{"compound": "Rb2Hg2InPb", "space_group": "C2/m", "method": "r²SCAN", "net magnetic moment μ [Bohr magnetons per atom]": 0.00}